DFT results

r2SCAN+SOC run on Cu7Ni2 [P-31m], (10-10) slab, slab thickness = 3.7 Å finished: electronic density of states near the Fermi level (within about 0.2 eV) = 0.418 states/eV per atom, maximum local spin moment = 0.600 μB, magnitude of the largest atomic orbital magnetic moment = 0.038 μB
DFT-r2SCAN run on Br5Li2Mn [Cm] finished: maximum local spin moment = 3.867 μB
r2SCAN+SOC run on CMgTi3 [Pm-3m], In_{Mg}, sublattice concentration 1/8 finished: electronic density of states near the Fermi level (within about 0.4 eV) = 0.582 states/eV per atom
MACE-MPA-0 (machine-learned potential) run on Sc2Ge [P4/nmm] finished: average volume per atom = 20.7 Å3/atom
PBEsol+DMFT run on ScFeC2 [P4/nmm] finished: largest paramagnetic-state d-shell local moment at long times = 0.893 μB, largest instantaneous d-electron local moment = 1.940 μB, quasiparticle mass renormalization = 2.106
DFT-HSE06 run on Ba3Cu2Fe2O5Se2 [I4/mmm], neutral Fe_{Cu}, supercell size: 28 atoms (remark: not the ground state) finished: electronic density of states near the Fermi level (within about 0.4 eV) = 0.106 states/eV per atom, spin polarization near the Fermi level = -99.99 %, total magnetic moment per cell = 23 μB, maximum local spin moment = 3.955 μB
r2SCAN+rVV10 run on TaRuCoZn [F-43m] finished: electronic density of states near the Fermi level (within about 0.2 eV) = 0.127 states/eV per atom
PET-OMat-S (machine-learned potential) run on Au3InSc2 [P-3m1] (remark: without LO-TO splitting) finished: highest Γ-point phonon frequency = 219 1/cm
DFT-PBEsol run on BeLiN [P21/c], (001) slab, slab thickness = 9.4 Å finished: ionization energy = 5.11 eV
r2SCAN+SOC run on HfNbSnTi [P4mm], (110) slab, slab thickness = 4.9 Å finished: electronic density of states near the Fermi level (within about 0.2 eV) = 1.210 states/eV per atom
DFT (LDA) run on L12 Cu3Pt, (111) slab, slab thickness = 10.6 Å finished: vacuum work function = 5.39 eV
DFT-HSE06 run on AlIrPdZr [F-43m] (remark: doubtful: it includes the strain energy of another functional's geometry) finished: formation energy = -1.03 eV per atom